First-principles data

## zinc-blende GaAs (No. 216), defect pair of O substituting for As and Sn substituting for Ga, most stable geometry for each charge state
DD-r2SCAN results
lowest principal value of the elastic dipole (positive if it expands the crystal) (charge 0): -10.2 eV
middle principal value of the elastic dipole (positive if it expands the crystal) (charge 0): -10.2 eV
highest principal value of the elastic dipole (positive if it expands the crystal) (charge 0): 5.4 eV

## amorphous form of In₂O₃, H atom (of a hydroxyl; nearest O at 0.981 and 1.74 Å; its O has In at 2.10 Å (which has 5 O), In at 2.27 Å (6 O)) at interstitial H (charge +1; as a hydroxyl; nearest metals In at 2.6 Å, In at 2.6 Å, In at 2.6 Å, In at 2.7 Å and In at 2.8 Å)
HSE06 on r2SCAN geometries results
remark: such values missed their lab check, which had only other elements; a learned potential made the glass
quadrupole coupling C_Q of ²H: 0.238 MHz
field-gradient asymmetry η: 0.05

## one fluorine atom introduced into the amorphous Ti₄₇N₃₃O₂₀ structure, most stable site in one supercell, with Ti atoms at 2.07, 2.15 and 2.17 Å
r²SCAN results
remark: a most stable site has a host atom moved to another place, and a lower one may have been missed; a learned potential made the glass
Bader charge of F: -0.80 e
rough partial volume of F: 6.8 Å³
largest displacement of a host atom (one of O): 2.41 Å

## pristine monoclinic HfO₂(-111), C atom (bonded to H, 2 C and Mg; one of 3 alike) of intact adsorbed MgCp2, surface coverage 0.76 nm⁻²
r2SCAN ΔSCF on r2SCAN+rVV10 geometries results
remark: not checked against measurements; partly dissociated, with a bond stretched by over 18%
core-level C 1s binding-energy shift (relative to C bonded to H, 2 C and Mg in gaseous MgCp2): -0.69 eV
initial-state part of the C 1s shift (relative to C bonded to H, 2 C and Mg in gaseous MgCp2): 0.59 eV
final-state (screening) part of the C 1s shift (relative to C bonded to H, 2 C and Mg in gaseous MgCp2): -1.28 eV